Simulation summary

Formula & Space group & Functional & Result \\
\hline
NpSc2Cs3Se6 & C2/m & r2SCAN+rVV10 & hole effective mass along the b axis 2.7 m0; m_h* (8° from a*) 7.5 m0; hole effective mass at 8° from the c axis 24 m0 \\
Hg2BaF6 & P-31m & r2SCAN & in-plane (ab) hole effective mass 6.8 m0; m_h* (∥ c) 20 m0 \\
CuKRbBr4 & P21/m & r2SCAN+rVV10 & m_h* (6° from a*) 12 m0; hole effective mass at 6° from the c axis 18 m0; hole effective mass along the b axis 46 m0 \\
3R-copper indium oxide & - & r2SCAN & in-plane (ab) hole effective mass 2.0 m0; m_h* (∥ c) 11 m0 \\